| Crystal | Space group | Theory | Result |
|---|---|---|---|
| Ca2PCl | R-3m, no. 166 | GLLB-SC | hole mass (harmonic mean over directions) 0.847 m_e |
| NaK2TlBr4 | Cmmm, no. 65 | AM05 | hole mass (harmonic mean over directions) 2.055 m_e |
| MgZn2CdTe4 | Pm, no. 6 | WC | hole mass (harmonic mean over directions) 0.225 m_e; highest zone-centre vibration of the computed cell 269.4 cm⁻¹; energy of mixing from MgZn3Te4 and MgCd3Te4 in the Amm2 structure 7.438 meV/atom |
| Ba2MnH7 | Cm, no. 8 | WC | hole mass (harmonic mean over directions) 5.393 m_e |
| Al4PAsSb2 | Cm, no. 8 | TM | hole mass (harmonic mean over directions) 0.242 m_e |
| Al2Si2O7 | C2/m, no. 12 | AM05 | hole mass (harmonic mean over directions) 1.919 m_e |
| CuAgCdGeTe4 | I-4, no. 82 | HSE06 | hole mass (harmonic mean over directions) 0.172 m_e; energy of mixing from Cu2CdGeTe4 and Ag2CdGeTe4 in the I-42m structure 1.073 meV/atom |
| CaB2TiO6 | R-3c | r2SCAN+rVV10 | hole mass (harmonic mean over directions) 2.121 m_e |